We ran BEEF-vdW on rescaled rev-vdW-DF2 geometries on Nb in place of one Mo atom 3.0 Å below the Mo(100) surface (remark: the same calculation in rev-vdW-DF2 missed its lab check on pure metals) and found that its Nb_Mo defect formation energy with chemical potentials from solid Nb and solid Mo is -0.38 eV and its segregation energy relative to the equivalent site 4.6 Å below the surface (negative if this site is favored) is -0.17 eV.
When Sn_Si defect 4.5 Å beneath the Mo/Si-terminated tetragonal MoSi2(110) surface is calculated with BEEF-vdW on rescaled rev-vdW-DF2 geometries (remark: the same calculation in rev-vdW-DF2 missed its lab check on pure metals), the ΔE_sub for host + α-Sn(s) → Sn-substituted host + Si(s) is 2.20 eV.
When stepped Ru(10-15) with one Ru atom at a depth of 0.8 Å replaced by Mg is calculated with RPBE on rescaled rev-vdW-DF2 geometries (remark: the same calculation in rev-vdW-DF2 missed its lab check on pure metals), the Mg_Ru defect formation energy with chemical potentials from solid Mg and solid Ru is -0.73 eV and the segregation energy relative to the equivalent site 3.9 Å below the surface (negative if this site is favored) is -1.17 eV.
When W substituted for one Ta atom 0.9 Å beneath the N-terminated (10-11) surface of ε-TaN is calculated with RPBE on rescaled rev-vdW-DF2 geometries (remark: the same calculation in rev-vdW-DF2 missed its lab check on pure metals), the W_Ta defect formation energy with chemical potentials from solid W and solid Ta is 1.44 eV and the segregation energy relative to the equivalent site 3.3 Å below the surface (negative if this site is favored) is 0.02 eV.
When Pd_Ni in NiAl(100) (Al-terminated, site depth 1.4 Å) is calculated with BEEF-vdW on rescaled rev-vdW-DF2 geometries (remark: the same calculation in rev-vdW-DF2 missed its lab check on pure metals; the clean slab may be magnetic), the substitution energy ΔE_sub (Pd source: solid Pd, Ni sink: bulk ferromagnetic Ni) is -0.14 eV.
We ran r2SCAN+rVV10 on rescaled rev-vdW-DF2 geometries on In substituting for one Ti atom at a depth of 5.1 Å in Si/Ti-terminated TiSi(210) (a > c > b) (remark: the same calculation in rev-vdW-DF2 missed its lab check on pure metals) and found that its substitution energy of In for Ti (In referenced to gas-phase InH3 minus 3/2 H2, Ti to solid Ti) is 2.16 eV.
We ran r2SCAN+rVV10 on rescaled rev-vdW-DF2 geometries on Ir_Nb in NbSi2(10-12) (Si-terminated, site depth 1.2 Å) (remark: the same calculation in rev-vdW-DF2 missed its lab check on pure metals) and found that its Ir_Nb defect formation energy with chemical potentials from solid Ir and solid Nb is 0.09 eV and its segregation energy relative to the equivalent site 4.1 Å below the surface (negative if this site is favored) is -0.99 eV.
We ran r2SCAN+rVV10 on rescaled rev-vdW-DF2 geometries on the Si/Ti-terminated (131) surface of C54-type TiSi2 containing one Ta-on-Ti point defect 0.6 Å deep (a < b < c setting) (remark: the same calculation in rev-vdW-DF2 missed its lab check on pure metals) and found that its Ta_Ti defect formation energy with chemical potentials from solid Ta and solid Ti is 0.32 eV and its segregation energy relative to the equivalent site 4.6 Å below the surface (negative if this site is favored) is 0.15 eV.